We ran r2SCAN+rVV10 on a surface O atom (bonded to Si, and to Hf of the adsorbate; 0.2 Å above the adsorbate-free surface's top heavy atom) beside the adsorbed product of the step O-Hf(MeCp)2(OMe)* + H2S → O-Hf(MeCp)2(SH)* + MeOH (earlier: Hf(MeCp)2Me(OMe) binds at O-H and loses Me as CH4) on SiO2(101) (α-cristobalite, single SiOH: 4.9 nm⁻²) (surface coverage 0.61 nm⁻²) (remark: the product may have lower forms) and found that its O-Si bond distance is 1.60 angstrom and its distance from surface O to the bonded Hf atom of the adsorbate is 1.99 angstrom.